DFT results

- GeSi7 (Amm2), +0.5% biaxial strain in the (100) plane: GFN1-xTB (tight binding) (remark: doubtful: the gap is so narrow that the bands may be inverted) hole mass (harmonic mean over directions) 0.278 m_e
- La2YAlO6 (P4/mmm): GGA-PBEsol (remark: doubtful) hole mass (harmonic mean over directions) 0.666 m_e
- W2MoS5Se (Cm): PBE+D3(BJ) hole mass (harmonic mean over directions) 0.682 m_e
- NaAg3I4 (P-43m), biaxially strained by -1.5% in the (001) plane: GFN1-xTB (tight binding) hole mass (harmonic mean over directions) 0.729 m_e, energy relative to the unstrained cell 1.234 meV/atom, mean in-plane stress, positive in tension -0.353 GPa
- tetragonal spinel LiZnNbO4, under uniaxial strain of +1.6% in the [001] direction, other dimensions fixed: GGA-PBEsol hole mass (harmonic mean over directions) 2.507 m_e, energy relative to the unstrained cell 1.050 meV/atom, uniaxial stress, positive in tension 2.456 GPa
- TiSiC2 (P3m1): GGA-PBE hole mass (harmonic mean over directions) 0.762 m_e
- B5P3As2 (R3m), biaxially strained by +1% in the (0001) plane: GGA-PBEsol hole mass (harmonic mean over directions) 0.275 m_e, energy relative to the unstrained cell 3.047 meV/atom, mean in-plane stress, positive in tension 3.975 GPa
- half-Heusler TaFeSb, uniaxial strain ε = +1.5% along [110]: GGA-PBE (remark: doubtful) hole mass (harmonic mean over directions) 0.956 m_e
- ScAl3N4 (Cm): GLLB-SC hole mass (harmonic mean over directions) 2.929 m_e
- Na3AuBr4 (I4/mmm): GGA-PBE hole mass (harmonic mean over directions) 0.558 m_e
- Ca2SrTi3O9 (Amm2): mBJ hole mass (harmonic mean over directions) 1.401 m_e
- Ge2SiN4 (R3m): PBE+D3 hole mass (harmonic mean over directions) 0.708 m_e
- HgBe3S2Se2 (Pmm2), biaxially strained by +1% in the (010) plane: GGA-PBEsol (remark: doubtful) hole mass (harmonic mean over directions) 0.639 m_e
- Ge2SSe (Pmn21), biaxially strained by +1.2% in the (010) plane: LDA (remark: doubtful) hole mass (harmonic mean over directions) 0.283 m_e
- BaSrTi2O6 (I4mm), uniaxial strain ε = +1% along [100]: GGA-PBEsol (remark: doubtful) hole mass (harmonic mean over directions) 1.116 m_e
- Pb2LaNbO6 (Pmm2): rVV10 (remark: doubtful) hole mass (harmonic mean over directions) 1.175 m_e